Simulation summary

[r2SCAN ΔSCF on r2SCAN+rVV10 geometries] (110) surface of molybdenum with a 2×1 superstructure of oxygen in threefold hollows at half-monolayer coverage, C atom (bonded to 2 C and O) of intact adsorbed hexafluoroacetylacetone (enol), 0.89 nm⁻² coverage (remark: its lab check passed, but had no case like this; at best metastable, as a reacted form is lower): core-level C 1s binding energy (from the Fermi level, calibrated to one measured line) = 285.93 eV
[HSE06 ΔSCF on r2SCAN+rVV10 geometries] gaseous trichloro(methyl)silane (SiMeCl3), C atom (bonded to 3 H and Si), isolated molecular species: core-level C 1s binding energy (from the vacuum level, calibrated to one measured line) = 290.93 eV, core-level C 1s binding-energy shift (relative to C bonded to 4 H in gaseous CH4) = 0.09 eV
[r2SCAN ΔSCF on r2SCAN+rVV10 geometries] bare (110) face of RuAl, C atom (bonded to H and 2 C, and to Ru of the surface; one of 2 alike) of intact adsorbed CoCp2, 1.00 nm⁻² coverage (remark: its lab check passed, but had no case like this; partly dissociated, with a bond stretched by over 18%; at best metastable, as a reacted form is lower): core-level C 1s binding energy (from the Fermi level, calibrated to one measured line) = 283.91 eV
[PBEsol ΔSCF on r2SCAN+rVV10 geometries] bare Ru(0001), C atom (in C2H6FSi; bonded to 3 H and Si; one of 2 alike) of reacted SiMe3F (split into C2H6FSi (on Ru) and CH3 (on Ru)), coverage 0.99 per nm² (remark: its lab check passed, but had no case like this; other products may be lower): core-level C 1s binding energy (from the Fermi level, calibrated to one measured line) = 283.72 eV
[r2SCAN ΔSCF on r2SCAN+rVV10 geometries] adsorbate-free Ir(111), C atom (bonded to 3 F and C; C-F 1.34 to 1.35 Å, C-C 1.53 Å) of intact adsorbed hexafluoroacetylacetone (enol), 0.98 nm⁻² coverage (remark: its lab check passed, but had no case like this): core-level C 1s binding energy (from the Fermi level, calibrated to one measured line) = 290.92 eV
[PBEsol ΔSCF on r2SCAN+rVV10 geometries] bare (110)-oriented surface of rutile-structured TiO₂, C atom (in C3H9Si; bonded to 3 H and Si; C-Si 1.86 Å; one of 2 alike) of the adsorbed product of the step SiMe3(NMe2) → SiMe3* + NMe2*, 0.87 nm⁻² coverage (remark: its lab check passed, but had no case like this; the product may have lower forms): core-level C 1s binding energy (from the vacuum level of the adsorbate-free surface, calibrated to one measured line) = 289.54 eV
[PBEsol ΔSCF on r2SCAN+rVV10 geometries] bare W(110), C atom (in CO; bonded to O, and to 4 W of the surface) of reacted tricarbonyl(1,3-cyclohexadiene)ruthenium (split into C8H8O2Ru (on W) and CO (on W)), coverage 0.88 per nm² (remark: its lab check passed, but had no case like this; other products may be lower): core-level C 1s binding energy (from the Fermi level, calibrated to one measured line) = 284.97 eV
[PBEsol ΔSCF on r2SCAN+rVV10 geometries] Si(100)-(2×1), with one F on each dimer atom, C atom (in CO; bonded to O, and to 2 Si of the surface) of reacted CO (inserted into a surface Si-Si bond), coverage 0.85 per nm² (remark: other products may be lower; less sure, as electrons probably drifted into a level that the hole pulls down): core-level C 1s binding energy (from the vacuum level of the adsorbate-free surface, calibrated to one measured line) = 291.67 eV
[r2SCAN ΔSCF on r2SCAN+rVV10 geometries] bare MgO(100), C atom (bonded to H and 2 O, and to O of the surface) of intact adsorbed HCOOH, coverage 0.71 per nm² (remark: at best metastable, as a reacted form is lower): core-level C 1s binding energy (from the vacuum level of the adsorbate-free surface, calibrated to one measured line) = 293.22 eV
[PBEsol ΔSCF on r2SCAN+rVV10 geometries] bare Rh(111), C atom (bonded to 2 H and C, and to Rh of the surface; one of 2 alike) of intact adsorbed C2H4, coverage 1.01 per nm²: core-level C 1s binding energy (from the Fermi level, calibrated to one measured line) = 283.81 eV
[PBEsol ΔSCF on r2SCAN+rVV10 geometries] gaseous dimethoxydimethylsilane (SiMe2(OMe)2), C atom (bonded to 3 H and O; one of 2 alike), isolated molecule: core-level C 1s binding energy (from the vacuum level, calibrated to one measured line) = 292.10 eV, core-level C 1s binding-energy shift (relative to C bonded to 4 H in gaseous CH4) = 1.26 eV
[PBEsol ΔSCF on r2SCAN+rVV10 geometries] non-crystalline HfO₂ carrying 6.7 OH per nm² of surface, C atom (bonded to 3 H and C) of intact adsorbed HexSH, 0.84 nm⁻² coverage (remark: its lab check passed, but had no case like this; one small patch, and a learned potential made the glass): core-level C 1s binding energy (from the vacuum level of the adsorbate-free surface, calibrated to one measured line) = 289.05 eV
[r2SCAN ΔSCF on r2SCAN+rVV10 geometries] gaseous (2,4-dimethylpentadienyl)(ethylcyclopentadienyl)ruthenium (Ru(EtCp)(dmpd)), C atom (bonded to 3 C and Ru; C-C 1.43 to 1.50 Å, C-Ru 2.15 Å; one of 2 alike), isolated molecular species (remark: its lab check passed, but lacked some of these elements): core-level C 1s binding energy (from the vacuum level, calibrated to one measured line) = 290.20 eV, core-level C 1s binding-energy shift (relative to C bonded to 4 H in gaseous CH4) = -0.64 eV, initial-state part of the C 1s shift (relative to C bonded to 4 H in gaseous CH4) = 1.23 eV, final-state (screening) part of the C 1s shift (relative to C bonded to 4 H in gaseous CH4) = -1.87 eV
[HSE06 ΔSCF on r2SCAN+rVV10 geometries] (0001) surface of β-Si₃N₄ with NH₂ and NH coverages of 6.0 and 6.0 nm⁻², C atom (bonded to 3 H and C; one of 8 alike) of intact adsorbed Ti(OiPr)4, 0.67 nm⁻² coverage (remark: its lab check passed, but had no case like this): core-level C 1s binding energy (from the vacuum level of the adsorbate-free surface, calibrated to one measured line) = 289.02 eV
[RPBE ΔSCF on r2SCAN+rVV10 geometries] bare C54-TiSi2(001), C atom (in C8H24N4Ta; bonded to 3 H and N; one of 7 alike) of reacted Ta(NMe2)5 (split into C8H24N4Ta (on Si and Ti) and C2H6N (on Ti)), coverage 0.64 per nm² (remark: its lab check passed, but had no case like this; the thin slab distorts; the surface is metastable, as it has a lower form; other products may be lower): core-level C 1s binding energy (from the Fermi level, calibrated to one measured line) = 285.53 eV
[HSE06 ΔSCF on r2SCAN+rVV10 geometries] gaseous (tert-butylimido)tris(diethylamido)niobium (Nb(NtBu)(NEt2)3), C atom (bonded to N and 3 C), isolated molecular species (remark: its lab check passed, but lacked some of these elements): core-level C 1s binding energy (from the vacuum level, calibrated to one measured line) = 290.91 eV, core-level C 1s binding-energy shift (relative to C bonded to 4 H in gaseous CH4) = 0.07 eV
[r2SCAN ΔSCF on r2SCAN+rVV10 geometries] gaseous (3-aminopropyl)triethoxysilane (APTES), C atom (bonded to 2 H, N and C), isolated molecule: core-level C 1s binding energy (from the vacuum level, calibrated to one measured line) = 290.94 eV, core-level C 1s binding-energy shift (relative to C bonded to 4 H in gaseous CH4) = 0.10 eV, initial-state part of the C 1s shift (relative to C bonded to 4 H in gaseous CH4) = 0.94 eV, final-state (screening) part of the C 1s shift (relative to C bonded to 4 H in gaseous CH4) = -0.84 eV
[r2SCAN ΔSCF on r2SCAN+rVV10 geometries] amorphous SiO2 with 4.1 OH per nm², C atom (in C7H20NSi, which has no bond to the surface; bonded to 3 H and C; one of 2 alike) of reacted SiMe3(NEt2) (turned into C7H20NSi (with H from the slab, with no bond to the surface)), coverage 0.69 per nm² (remark: its lab check passed, but had no case like this; one small patch, and a learned potential made the glass; the surface is metastable, as it has a lower form; other products may be lower): core-level C 1s binding energy (from the vacuum level of the adsorbate-free surface, calibrated to one measured line) = 291.05 eV
[PBEsol ΔSCF on r2SCAN+rVV10 geometries] hydroxylated (1̄11) surface of monoclinic ZrO₂ with 4.5 bridging OH groups per nm², C atom (in C4H10O3P; bonded to 2 H and 2 C; one of 2 alike) of reacted BuPO3H2 (split into C4H10O3P (on Zr) and H (on O)), 0.75 nm⁻² coverage (remark: its lab check passed, but had no case like this; other products may be lower): core-level C 1s binding energy (from the vacuum level of the adsorbate-free surface, calibrated to one measured line) = 289.95 eV
[HSE06 ΔSCF on r2SCAN+rVV10 geometries] gaseous N,N'-dimethyl-2,4-pentanediimine (enamine) (Hnacnac), C atom (bonded to 3 H and C; C-C 1.51 Å), isolated molecular species: core-level C 1s binding energy (from the vacuum level, calibrated to one measured line) = 290.30 eV, core-level C 1s binding-energy shift (relative to C bonded to 4 H in gaseous CH4) = -0.54 eV
[PBEsol ΔSCF on r2SCAN+rVV10 geometries] bare (101̄0) face of AlN, C atom (bonded to 3 H and N; one of 4 alike) of intact adsorbed SiMe2(NMe2)2, 1.08 nm⁻² coverage (remark: its lab check passed, but had no case like this; at best metastable, as a reacted form is lower): core-level C 1s binding energy (from the vacuum level of the adsorbate-free surface, calibrated to one measured line) = 291.39 eV
[PBEsol ΔSCF on r2SCAN+rVV10 geometries] bare CoSi2(111), ending in a Si-Co-Si trilayer, C atom (bonded to 3 H and Al; one of 2 alike) of intact adsorbed AlMe2(OiPr), coverage 0.91 per nm² (remark: its lab check passed, but had no case like this; at best metastable, as a reacted form is lower): core-level C 1s binding energy (from the Fermi level, calibrated to one measured line) = 282.81 eV
[PBEsol ΔSCF on r2SCAN+rVV10 geometries] bare amorphous InGaZnO4, C atom (in C4H10Al; bonded to 3 H and C; C-C 1.54 Å) of reacted AlEt3 (split into C4H10Al (on O) and C2H5 (on Ga)), coverage 0.86 per nm² (remark: its lab check passed, but had no case like this; one small patch, and a learned potential made the glass; other products may be lower): core-level C 1s binding energy (from the vacuum level of the adsorbate-free surface, calibrated to one measured line) = 290.15 eV
[r2SCAN ΔSCF on r2SCAN+rVV10 geometries] hydroxylated α-Al₂O₃(0001) termination with 15.3 μ-OH/nm², C atom (in C8H10O2Ru; bonded to O and Ru; one of 2 alike) of the adsorbed product of the step Ru(dmbd)(CO)3 → Ru(dmbd)(CO)2* + CO (dmbd = 2,3-dimethylbutadiene), 0.73 nm⁻² coverage (remark: its lab check passed, but had no case like this; the product may have lower forms): core-level C 1s binding energy (from the vacuum level of the adsorbate-free surface, calibrated to one measured line) = 291.46 eV
[r2SCAN ΔSCF on r2SCAN+rVV10 geometries] O-terminated TiN(111) (1 ML of O on the sites of the next N layer, with H on one third of the O atoms), C atom (bonded to 3 H and In; one of 3 alike) of intact adsorbed InMe3, 1.08 nm⁻² coverage (remark: its lab check passed, but had no case like this; an idealized termination; the hole is probably overscreened in this small cell): core-level C 1s binding energy (from the Fermi level, calibrated to one measured line) = 284.05 eV
[HSE06 ΔSCF on r2SCAN+rVV10 geometries] gaseous N,N'-diisopropyl-N'',N''-dimethylguanidine (Hguan), C atom (bonded to H, N and 2 C; C-N 1.45 Å, C-C 1.52 to 1.53 Å), isolated molecular species: core-level C 1s binding energy (from the vacuum level, calibrated to one measured line) = 290.90 eV, core-level C 1s binding-energy shift (relative to C bonded to 4 H in gaseous CH4) = 0.06 eV
[r2SCAN ΔSCF on r2SCAN+rVV10 geometries] bare Pnma-NiSi(010) (shortest cell edge along b), C atom (bonded to O and Mo; one of 4 alike) of intact adsorbed Mo(CO)6, 0.89 nm⁻² coverage (remark: its lab check passed, but had no case like this; the thin slab distorts; the surface is metastable, as it has a lower form; at best metastable, as a reacted form is lower; a bond of the surface opens): core-level C 1s binding energy (from the Fermi level, calibrated to one measured line) = 286.14 eV
[RPBE ΔSCF on r2SCAN+rVV10 geometries] gaseous bis(cyclopentadienyl)dimethylzirconium (ZrCp2Me2), C atom (bonded to 3 H and Zr; one of 2 alike), isolated molecule (remark: its lab check passed, but lacked some of these elements): core-level C 1s binding energy (from the vacuum level, calibrated to one measured line) = 288.37 eV, core-level C 1s binding-energy shift (relative to C bonded to 4 H in gaseous CH4) = -2.47 eV
[HSE06 ΔSCF on r2SCAN+rVV10 geometries] gaseous (1,5-cyclooctadiene)dimethylplatinum (PtMe2(cod)), C atom (bonded to 3 H and Pt; one of 2 alike), isolated molecular species (remark: its lab check passed, but lacked some of these elements): core-level C 1s binding energy (from the vacuum level, calibrated to one measured line) = 288.74 eV, core-level C 1s binding-energy shift (relative to C bonded to 4 H in gaseous CH4) = -2.10 eV
[r2SCAN ΔSCF on r2SCAN+rVV10 geometries] Si₀.₅Ge₀.₅(100) slab with one Si-bound OH and one Ge-bound H per dimer, alternating between the two sides of the row, C atom (in C5H8O2; bonded to O and 2 C) of reacted acetylacetone (enol) (inserted into a surface Ge-Si bond), 0.82 nm⁻² coverage (remark: one random arrangement of the alloy; other products may be lower; less sure, as electrons probably drifted into a level that the hole pulls down): core-level C 1s binding energy (from the vacuum level of the adsorbate-free surface, calibrated to one measured line) = 290.65 eV
[RPBE ΔSCF on r2SCAN+rVV10 geometries] bare cubic TaN(100), distorted, C atom (in C3H9Si; bonded to 3 H and Si; C-Si 1.92 Å) of reacted SiMe3(NHSiMe3) (split into C3H10NSi (on Ta) and C3H9Si (on Ta)), coverage 0.65 per nm² (remark: its lab check passed, but had no case like this; the thin slab distorts; the surface is metastable, as it has a lower form; the slab is probably too thin, so it may be 0.4 eV off; other products may be lower): core-level C 1s binding energy (from the Fermi level, calibrated to one measured line) = 284.48 eV